Q: What does DFT (r2SCAN) give for orthorhombic K$_7$LiSc$_8$Cl$_{16}$F$_{16}$ (Fmm2)?
A: The static k value is 8.0.

Q: What does r2SCAN+rVV10 give for orthorhombic Ba$_2$CuO$_2$I (Pmmn)?
A: The static k value is 7.7.